Computed values

Compound	Symmetry	Method	Heat of formation [eV atom⁻¹]
intermetallic Cs3YBi2	#72	r²SCAN	-0.73
lanthanum bismuth iron oxide La3BiFe4O12	#146	r²SCAN+U	-2.50
CsTiBO4	#216	r²SCAN	-2.80
Se5S	#15	r²SCAN+rVV10	0.04